Computed values

Calculations on B₂CPt₂Y (I4/mmm) with GGA-PBEsol yield an intrinsic resistivity at 300 K of 45.4 μΩ cm.